diamond cubic Si (space group Fd-3m), C on Si's site next to interstitial Cr, charge 0, spin 2, about Cs symmetry, nucleus: Si with 3 Si at 2.31 to 2.36 Å and 1 Cr at 2.39 Å, 2.39 Å from the atom with the most spin / HSE06 / Voronoi spin population of the atom: -0.112 electrons / atomic s spin population ρ_s (PAW sphere): -0.020 electrons / PAW-sphere p spin population of the atom: -0.060 electrons / d-orbital spin population in the atom's PAW sphere: 0.008 electrons